Compound; Space group; Case; Theory; Remark; Result
Sr3Mg2CoO6; C2; -; DFT-PBEsol; doubtful: the gap is so narrow that the bands may be inverted; electron effective mass 0.80 mₑ
AgHg2BSe3S; Pmn21; -; B3PW91; -; calculated band gap 1.37 eV
Pb2ZnO3; Immm; -; DFT-HSE06; -; calculated band gap 1.54 eV
Ca3SSe2; P-3m1; -; DFT-r2SCAN; -; electron effective mass 0.41 mₑ
MgHg3S2Se2; R3m; -; DFT-r2SCAN; -; "D_calc 8.133 g/cm3; average distance from each atom to its closest neighbor 2.749 Å; unit-cell parameter a 3.927 Å; unit cell dimension c 38.89 Å; average nearest-neighbor distance at the 6-coordinate Hg site 2.816 Å"
CdHOBr; P63mc; +1.5% biaxial strain in the (0001) plane; DFT-r2SCAN; -; volume 16.6 A^3/atom
HfMoS2Te2; P3m1; -; DFT-HSE06; -; density of states N(E) averaged over approximately EF ± 0.2 eV 0.199 states/eV per atom
ICl3; P-1; under 2 GPa pressure; PBEsol+D3; -; lowest optical-branch frequency at the BZ center (negative for an imaginary mode) 61.56 cm^-1
NaCuC2; P4/mmm; -; DFT (LDA); -; electron effective mass 0.34 mₑ
MgAu2Sn; Pm; -; DFT-r2SCAN; -; "density of states N(E) averaged over approximately EF ± 0.2 eV 0.322 states/eV per atom; mean carrier speed at the Fermi energy 8.911 10⁵ m/s; orientationally averaged unscreened plasma frequency 6.878 eV; orientation-averaged ρλ product 11.50 10⁻¹⁶ Ω m²"
ScGaN2; P4mm; at the lattice parameters of ScAlN2; DFT-HSE06; -; calculated smallest direct gap 1.411 eV
VAgGa; P4/nmm; -; HSE12; -; volume 15.2 A^3/atom
D022 TaNi3; I4/mmm; -; LDA (VWN); -; calculated band gap 0.00 eV
Cu2CdSiS2Te2; C2; -; DFT-HSE06; -; calculated smallest direct gap 1.663 eV
NaBO2; Cc; -; M11; -; calculated smallest direct gap 10.88 eV
2H-SiC; P63mc; +1.6% biaxial strain in the (11-20) plane; r²SCAN-L; -; "strain energy 8.768 meV per atom; mean in-plane stress (negative in compression) 8.554 GPa"
HfSeTe; P3m1; under 3 GPa pressure; rVV10; -; volume 26.5 A^3/atom
ScAlO2Cl2; Pmm2; -; HSE06+D3; -; "D_calc 2.847 g/cm3; average distance from each atom to its closest neighbor 2.113 Å; unit-cell parameter a 3.281 Å; lattice constant b 3.777 Å; unit cell dimension c 8.229 Å; average nearest-neighbor distance at the 6-coordinate Sc site 2.203 Å"
NaAuO2; Cmcm; -; WC; -; volume 15.1 A^3/atom
Li2CdSnBr6; R3; -; DFT-PBEsol; -; "D_calc 4.505 g/cm3; average distance from each atom to its closest neighbor 2.717 Å; unit-cell parameter a 6.961 Å; unit cell dimension c 19.09 Å; average nearest-neighbor distance at the 6-coordinate Li site 2.743 Å"
BaInGa3; I-4m2; -; DFT-r2SCAN; -; E_f -0.49 eV atom⁻¹
CsRbSrTe2O8; R3m; -; DFT-HSE06; -; calculated smallest direct gap 4.665 eV
RbSnSb; R3m; -; DFT-PBEsol; without LO-TO splitting; ω_max(Γ) 172 cm^-1
Ti2N2O; Cmc2_1; -; DFT-PBEsol; -; elastic-constant Debye temperature TD 415.0 K